Calculated properties

(101)-oriented alpha-cristobalite SiO<sub>2</sub> with 4.9 Q3 Si-OH surface sites per nm², band of the O-H stretch of hydrogen-bonded OH bonded to Si (one mode per cell) at the reacting site before the step Hf-O-H* + Hf(NMe2)4 → Hf-O-Hf(NMe2)3* + HNMe2 (earlier: HfCl4 binds at O-H and loses Cl as HCl, then H2O replaces the grafted group's Cl with OH, releasing HCl (three times)), 1.6 nm² cell by rev-vdW-DF2 (remark: not checked against measurements) -> IR intensity per cell with the field normal to the surface 240 km/mol